crystal  system  theory  remark  result
a-Al₂O₃ surface covered with fluorine at 7.2 atoms/nm²  reaction [C6H6N]H* + Ru(EtCp)2 → [C6H6N]Ru(EtCp)* + EtCpH (Ru(EtCp)2 = bis(ethylcyclopentadienyl)ruthenium) at a full inhibitor layer of aniline (bound by aniline → aniline*; 0.9 per nm²), 1.11 nm² cell, gas at 10 Pa  transition-state theory on HSE06-D3(BJ)//r2SCAN+rVV10  not checked against measurements; an unconfirmed saddle; one patch of a glass that a learned potential made; the separated products may be too high; the slab has a lower form; with estimated vibrations  log10 of the site-normalised net rate (s⁻¹) at 150 °C, parallel reactions not considered -17.3; log10 of the site-normalised net rate (s⁻¹) at 250 °C, parallel reactions not considered -14.0; log10 of the site-normalised net rate (s⁻¹) at 350 °C, parallel reactions not considered -11.8
bare W(110)  reaction Si(OH)(OtBu)3 → Si(OtBu)3* + OH* (Si(OH)(OtBu)3 = tris(tert-butoxy)(hydroxy)silane) at a full inhibitor layer of butanethiol (bound by BuSH → C4H9S* + ½ H2; 6.1 per nm²), less one molecule per cell,, 1.48 nm² cell, gas at 10 Pa  transition-state theory on optB88-vdW//r2SCAN+rVV10  not checked against measurements; a surface atom is drawn up, over an unknown barrier; from a constrained structure, not a true saddle; its electronic state is in doubt; the final products' energy is unknown; the reference layer relaxed to a lower form; with estimated vibrations  log10 of the site-normalised net rate (s⁻¹) at 150 °C, parallel reactions not considered -78.8; log10 of the site-normalised net rate (s⁻¹) at 250 °C, parallel reactions not considered -64.6; log10 of the site-normalised net rate (s⁻¹) at 350 °C, parallel reactions not considered -54.9
bare ruthenium(0001)  reaction Ru(tmm)(CO)3 → Ru(tmm)(CO)2* + CO* (Ru(tmm)(CO)3 = tricarbonyl(trimethylenemethane)ruthenium) at a full inhibitor layer of (3-aminopropyl)triethoxysilane (bound by APTES → SiC9H22NO3* + ½ H2; 1.3 per nm²), less one molecule per cell,, 1.57 nm² cell, gas at 10 Pa  transition-state theory on optB88-vdW//r2SCAN+rVV10  not checked against measurements; from a constrained structure, not a true saddle; with estimated vibrations  log10 of the site-normalised net rate (s⁻¹) at 150 °C, parallel reactions not considered 4.2; log10 of the site-normalised net rate (s⁻¹) at 250 °C, parallel reactions not considered 4.2; log10 of the site-normalised net rate (s⁻¹) at 350 °C, parallel reactions not considered 4.1
amorphous HfO₂ with 6.7×10¹⁴ OH/cm²  reaction [C4H9S]* + ZrCp(NMe2)3 → NMe2* + [C4H9S]Zr(C5H5)(NMe2)2 (ZrCp(NMe2)3 = (cyclopentadienyl)tris(dimethylamido)zirconium) at a full inhibitor layer of butanethiol (bound by BuSH + OH* → C4H9S* + H2O; 3.3 per nm²), less one molecule per cell,, 1.19 nm² cell, gas at 10 Pa  transition-state theory on optB88-vdW//r2SCAN+rVV10  not checked against measurements; in the adsorbed product the ligand only bridges to the surface; no saddle was found; one patch of a glass that a learned potential made; the products lie above the transition state; with estimated vibrations  log10 of the site-normalised net rate (s⁻¹) at 150 °C, parallel reactions not considered -10.2; log10 of the site-normalised net rate (s⁻¹) at 250 °C, parallel reactions not considered -8.8; log10 of the site-normalised net rate (s⁻¹) at 350 °C, parallel reactions not considered -6.8
amorphous Si₃N₄ with 4.3 × 10¹⁴ F/cm² and 4.3 × 10¹⁴ NH/cm²  reaction F* + Hf(OtBu)4 → OtBu* + HfF(OtBu)3 (Hf(OtBu)4 = tetrakis(tert-butoxo)hafnium), 1.16 nm² cell, gas at 10 Pa  transition-state theory on optB88-vdW//r2SCAN+rVV10  r2SCAN+rVV10 missed its lab check on sticking probabilities; crowded by its periodic images; its edge-sharing tetrahedra may be unusually reactive; one patch of a glass that a learned potential made; the slab has a lower form; with estimated vibrations  log10 of the site-normalised net rate (s⁻¹) at 150 °C, parallel reactions not considered -3.6; log10 of the site-normalised net rate (s⁻¹) at 250 °C, parallel reactions not considered -2.9; log10 of the site-normalised net rate (s⁻¹) at 350 °C, parallel reactions not considered -3.3; log10 of the site-normalised net rate (s⁻¹) at 450 °C, parallel reactions not considered -3.6
bare Cu(111)  reaction AlMe2(OiPr) → C5H12AlO* + H* (by C-H scission; AlMe2(OiPr) = isopropoxodimethylaluminium) at a full inhibitor layer of acetylacetone (enol) (bound by Hacac → C5H7O2* + ½ H2; 2.7 per nm²), 1.48 nm² cell, gas at 10 Pa  transition-state theory on optB88-vdW//r2SCAN+rVV10  not checked against measurements; the inhibitors move aside, over an unknown barrier; with estimated vibrations  log10 of the site-normalised net rate (s⁻¹) at 150 °C, parallel reactions not considered -12.1
bare TiN(100) surface  reaction Ru(EtCp)(NC4H4) → C11H12NRu* + H* (by C-H scission, on the surface's metal atoms; Ru(EtCp)(NC4H4) = (ethylcyclopentadienyl)(pyrrolyl)ruthenium) at a full inhibitor layer of bis(dimethylamino)dimethylsilane (bound by SiMe2(NMe2)2 → SiC4H12N* + C2H6N*; 1.1 per nm²), less one molecule per cell,, 1.78 nm² cell, gas at 10 Pa  transition-state theory on r2SCAN+rVV10  not checked against measurements; its electronic state is in doubt; with estimated vibrations  log10 of the site-normalised net rate (s⁻¹) at 150 °C, parallel reactions not considered -8.5; log10 of the site-normalised net rate (s⁻¹) at 250 °C, parallel reactions not considered -4.4; log10 of the site-normalised net rate (s⁻¹) at 350 °C, parallel reactions not considered -1.6
clean Si(100)-p(2×2) with buckled dimers  reaction SiCl4 → SiCl3* + Cl*, 1.18 nm² cell, gas at 10 Pa  transition-state theory on r2SCAN+rVV10  this method missed its lab check on sticking probabilities; a lower path may exist; the path was followed in a higher electronic state; the product may have a lower form  log10 of the site-normalised net rate (s⁻¹) at 150 °C, parallel reactions not considered 0.5; log10 of the site-normalised net rate (s⁻¹) at 250 °C, parallel reactions not considered 0.5; log10 of the site-normalised net rate (s⁻¹) at 450 °C, parallel reactions not considered 0.6
bare molybdenum(110)  reaction Ru(tmm)(CO)3 → Ru(tmm)(CO)3* (between the inhibitors; Ru(tmm)(CO)3 = tricarbonyl(trimethylenemethane)ruthenium) at a full inhibitor layer of (dimethylamino)trimethylsilane (bound by SiMe3(NMe2) → SiC5H14N* + ½ H2; 2.0 per nm²), 1.54 nm² cell, gas at 10 Pa  transition-state theory on optB88-vdW//r2SCAN+rVV10  not checked against measurements; from a constrained structure, not a true saddle; its electronic state is in doubt; the inhibitors move aside, over an unknown barrier; the top may be a constrained point on the way into the layer; with estimated vibrations  log10 of the site-normalised net rate (s⁻¹) at 150 °C, parallel reactions not considered -3.3; log10 of the site-normalised net rate (s⁻¹) at 250 °C, parallel reactions not considered -3.2
dried a-SiO₂ with strained, exposed Si sites and 1.4 free OH/nm²  reaction [C6H5N]H* + Hf(NMe2)4 → [C6H5N]Hf(NMe2)3* + HNMe2 (Hf(NMe2)4 = tetrakis(dimethylamido)hafnium) at a full inhibitor layer of aniline (bound by aniline → C6H6N* + H*; 1.4 per nm²), 1.45 nm² cell, gas at 10 Pa  transition-state theory on ωB97M-V//r2SCAN+rVV10  not checked against measurements; a higher saddle may lie on the way; an unconfirmed saddle; one patch of a glass that a learned potential made; the slab has a lower form; with estimated vibrations  log10 of the site-normalised net rate (s⁻¹) at 150 °C, parallel reactions not considered -5.6; log10 of the site-normalised net rate (s⁻¹) at 250 °C, parallel reactions not considered -2.1; log10 of the site-normalised net rate (s⁻¹) at 350 °C, parallel reactions not considered -1.8
native cobalt oxide, modelled as wurtzite CoO(0001) with 5.7 bridging OH/nm²  reaction C6H11O* + H* → C6H12O at a full inhibitor layer of 3-hexyne (bound by hexyne + H* → C6H11*; 2.8 per nm²), 1.40 nm² cell  transition-state theory on r2SCAN+rVV10  this method missed its lab check on layers' densities and losses; the saddle may be that of another motion  log10 of the site-normalised net rate (s⁻¹) at 150 °C, parallel reactions not considered -9.7; log10 of the site-normalised net rate (s⁻¹) at 250 °C, parallel reactions not considered -4.3; log10 of the site-normalised net rate (s⁻¹) at 350 °C, parallel reactions not considered -0.9; log10 of the site-normalised net rate (s⁻¹) at 450 °C, parallel reactions not considered 1.3